DFT results

## SrZnGe (space group P63/mmc)
r2SCAN meta-GGA results
volumetric mass density: 5.11 g/cc
energy relative to the most stable decomposition products: -97 meV per atom
cohesive energy Ec: 3.01 eV per atom
electronic density of states at the Fermi level N(EF): 0.14 per eV per atom

## pyrite-type PtP2 (space group Pa-3)
DFT (PBE) results
modulus of rigidity: 118 GPa
Young's modulus: 289 GPa

## Ba1 Fe4 O8 Ra1 (space group P-4)
r2SCAN+U results
volume: 17.7 Å³ per atom

## Al5MoN4 (space group P3m1)
r2SCAN meta-GGA results
volume: 11.7 Å³ per atom

## H4 La2 O2 Pt1 (space group Cmce)
HSE06 hybrid DFT results
computed lowest direct bandgap: 2.21 eV

## Y3Pt6Al5 (space group Immm)
r2SCAN meta-GGA results
volume: 18.0 Å³ per atom

## Cu1 Fe3 O6 (space group P2₁)
r2SCAN meta-GGA results
ΔEf: -1.37 eV per atom

## La1 Lu1 O4 Tl2 (space group P2/m)
HSE06 hybrid DFT results
computed band gap: 2.00 eV

## Cu3 La4 O12 Re1 (space group P6₃/mmc)
r2SCAN meta-GGA results
ΔEf: -2.47 eV per atom

## Cl6 In2 Li1 Sc1 (space group Fm-3m)
r2SCAN+rVV10 results
volume: 24.4 Å³ per atom

## TlLaSe2 (space group P63/mmc)
r2SCAN meta-GGA results
ε∞ (r2SCAN): 6.99

## Co1 Ga1 Ni3 (space group Cmmm)
r2SCAN meta-GGA results
total magnetic moment per atom: 0.61 Bohr magnetons per atom